Computed values

baddeleyite (ZrO$_2$), hydrogen at the oxygen position, threefold-coordinated O site, +1 charge state | DFT-HSE06 | 2nd shortest H-O interatomic distance around H 2.48 Å | radial H–O force constant k$_r$ (2nd closest neighbouring O atom) 1.8 eV/Å²
bixbyite In2O3 (Ia-3), interstitial H, charge +1 | DFT-PBEsol | 3rd shortest H–O interatomic distance 2.57 Å | H–O stretching force constant for the 3rd nearest O atom -0.4 eV/Å² | d(H–O) for the 4th nearest O atom 2.59 Å | bond-stretching force constant k between H and its 4th closest O atom -0.4 eV/Å² | 2nd shortest H-In interatomic distance around H 2.60 Å | radial H–In force constant k$_r$ (2nd closest neighbouring In atom) 1.7 eV/Å²